Simulation summary

Q: What does HSE give for the (001) surface of CsTi2Cl7 (P21/m) (ending in Cs (out of CsCl3) over 3 Cl (out of CsCl3) and Ti2Cl, from the bulk band edges)?
A: The ionization potential is 4.59 eV.

Task: estimate the r²SCAN result for the (100) surface plane of Ba2V2O7 (barium divanadate) (P-1) (half a layer of O termination above O, from the bulk band edges).
Answer: ionization potential 7.36 eV

Task: estimate the r²SCAN result for the (110) surface plane of Cu3PSe3S (Cm) (half a layer of Cu termination above Se, from the bulk band edges).
Answer: ionization potential 4.66 eV

Task: estimate the r²SCAN result for the (001) surface plane of SnCd2GeP4 (I-4) (half a layer of P termination above CdGe, from the bulk band edges).
Answer: ionization potential 5.51 eV

Q: What does HSE give for the (10-12) surface plane of ScInW2O8 (scandium indium tungsten oxide) (P-3m1) (half a layer of O termination above O, from the bulk band edges)?
A: The ionization potential is 7.36 eV.

Task: estimate the HSE result for the (100) surface plane of La3AlCrS7 (lanthanum aluminum chromium sulfide) (P21) (La termination above LaS2, from the bulk band edges).
Answer: ionization potential 3.80 eV

Q: What does HSE give for the (001) surface plane of C9H7AgBF4N7 (P21/m) (2 F termination above B, from the bulk band edges)?
A: The ionization potential is 7.18 eV.

Q: What does r²SCAN give for the (10-11) surface of Ba3Y2WO9 (P-3m1) (ending in BaO over Y, from the bulk band edges)?
A: The ionization potential is 5.04 eV.

Q: What does HSE give for the (010) surface plane of InCuSeS (Cc) (Se termination above In, from the bulk band edges)?
A: The ionization potential is 5.65 eV.

Task: estimate the HSE result for the (001) surface plane of Zn2GeSiAs4 (I-4) (half a layer of As termination above ZnSi, from the bulk band edges).
Answer: ionization potential 5.53 eV

Task: estimate the HSE result for the (110) surface plane of Ruddlesden-Popper dibarium stannate (half a layer of O termination above Ba2SnO2, from the bulk band edges).
Answer: ionization potential 6.56 eV

Task: estimate the r²SCAN result for the (101) surface plane of CaCu2F8 (calcium copper fluoride) (I422) (F termination above F, from the bulk band edges).
Answer: ionization potential 10.02 eV